DFT results

| crystal | method | remark | result |
|---|---|---|---|
| lone Mo adatom on the Ge-alloyed Cu(100) surface, with Ge in 25% of top-layer sites | r2SCAN+rVV10 | the adatom is metastable, as it's lower once it enters or rearranges the surface; the added element's arrangement is assumed | nearest-neighbour distance to Ge at the preferred adsorption site 2.56 Å; perpendicular height over the clean surface's highest atom, in the most favorable site 1.75 Å; Bader charge in the most favourable adsorption site 0.39 e; Hirshfeld spin moment (absolute value) of the adsorbed atom at its global-minimum adsorption site 3.86 μB |
| single Ge adatom on bare Ge(100), with buckled dimers (p(2×2)) | r2SCAN+rVV10 | - | nearest-neighbour distance to Ge at the saddle point for the most facile hop 2.38 Å; height h at the TS of the most favorable hop, above the top atom of the clean surface 1.21 Å; Bader charge at the saddle point of the lowest-barrier hop 0.23 e; magnitude of the adatom's Hirshfeld spin moment at the transition state of the lowest-barrier hop 0.00 μB |